Simulation summary

Ba₂NpO₆Sc (space group Fm3̄m) | r2SCAN | average electron effective mass 19.00 m_e
RbAgPuCl6 (space group P-31c) | r2SCAN+rVV10 | ab-plane effective electron mass 36 m_e